First-principles data

When a surface O atom (bonded to Si, and to Ta of the adsorbate; 0.5 Å below the adsorbate-free surface's top heavy atom) beside reacted Ta(NMe2)5 (split into C8H24N4Ta (on O) and C2H6N (on Si)) on dehydrated amorphous SiO2 with strained, exposed Si sites and 1.4 free OH/nm² (coverage 0.69 per nm²) is calculated with PBEsol ΔSCF on r2SCAN+rVV10 geometries (remark: its lab check passed, but had no case like this; one small patch, and a learned potential made the glass; the surface is metastable, as it has a lower form; other products may be lower), the core-level O 1s binding energy (from the vacuum level of the adsorbate-free surface, calibrated to one measured line) is 536.00 eV and the core-level O 1s binding-energy shift (relative to the substrate's own line) is -2.17 eV.
When an O atom (bonded to C and Ti) of intact adsorbed Ti(OiPr)4 on pristine α-Al2O3(0001) (coverage 0.73 per nm²) is calculated with r2SCAN ΔSCF on r2SCAN+rVV10 geometries (remark: its lab check passed, but had no case like this), the core-level O 1s binding energy (from the vacuum level of the adsorbate-free surface, calibrated to one measured line) is 536.21 eV, the core-level O 1s binding-energy shift (relative to the substrate's own line) is 0.87 eV, the initial-state part of the O 1s shift (relative to the substrate's own line) is 1.57 eV and the final-state (screening) part of the O 1s shift (relative to the substrate's own line) is -0.70 eV.
When a surface O atom (bonded to 2 H and Hf; donating an H bond to O; 1.2 Å below the adsorbate-free surface's top heavy atom) beside intact adsorbed HF on amorphous HfO2 with 6.7 OH per nm² (coverage 0.84 per nm²) is calculated with r2SCAN ΔSCF on r2SCAN+rVV10 geometries (remark: its lab check passed, but had no case like this; one small patch, and a learned potential made the glass; partly dissociated, with a bond stretched by over 18%; at best metastable, as a reacted form is lower), the core-level O 1s binding energy (from the vacuum level of the adsorbate-free surface, calibrated to one measured line) is 536.03 eV, the core-level O 1s binding-energy shift (relative to the substrate's own line) is 1.69 eV, the initial-state part of the O 1s shift (relative to the substrate's own line) is 0.44 eV and the final-state (screening) part of the O 1s shift (relative to the substrate's own line) is 1.25 eV.